With HSE06, we obtain for the BiGaTeO₆(112̄0) surface (No. 149) (5.2 Å thin film) an E_surf of 1.0 J/m2.